We ran r²SCAN+rVV10 on Ruddlesden-Popper Sr2TiO4 (space group I4/mmm) and found that its net magnetization is 0.00 Bohr magnetons per atom.
When rhombohedral Sc4Zn3Al (space group No. 166) is calculated with r²SCAN, the density is 4.47 g cm⁻³, the energy relative to the most stable decomposition products is -1 meV atom⁻¹, the cohesive energy (E_coh) is 3.44 eV/atom and the electronic DOS g(EF) is 0.70 per eV per atom.
When triclinic LiSiF5 (11-2) (space group No. 2) is calculated with r²SCAN+rVV10, the surface energy σ is 0.49 J m⁻².
When monoclinic ZrTa5C5 (010) (space group No. 12) is calculated with RPBE, the ΔE_H (RPBE) is -0.32 eV.
We ran r²SCAN on trigonal Mn2Fe7 (space group No. 164) and found that its E_form is 0.10 eV/atom.
When hexagonal Re3Pd (space group No. 194) is calculated with r²SCAN, the E_form is -0.06 eV/atom.
We ran r²SCAN on monoclinic Ag3BiSe4 (space group No. 12) and found that its net magnetization is 0.00 Bohr magnetons per atom.
When cubic Ni4Al3Si (110) (space group No. 229) (no spin) is calculated with r²SCAN, the surface energy σ is 1.54 J m⁻².